Computed values

| compound | space group | case | functional | remark | a_iso(²⁷Al) [MHz] | axial part b of the aluminum-27 hyperfine interaction (A∥ = A_iso + 2b) [MHz] |
|---|---|---|---|---|---|---|
| 2H-aluminium nitride | - | defect pair of N-site S and a N vacancy (SN–VN), charge +1, spin 1/2, about C1 symmetry, nucleus: Al with 4 N at 1.88 to 1.89 Å, 6.02 Å from the atom with the most spin | DD-PBE0 on HSE06 geometries | the isotropic part lacks core polarization | 14.8 | 1.39 |
| α-Al2O3 | R-3c | Ge on Al's site next to Ge on Al's site, charge +1, spin 1/2, about C3 symmetry, nucleus: Al with 6 O at 1.83 to 2.01 Å, 3.7 Å from the atom with the most spin, mean of 3 alike | DFT-HSE06 | this charge is never the stable one; the isotropic part lacks core polarization | 5.64 | 0.62 |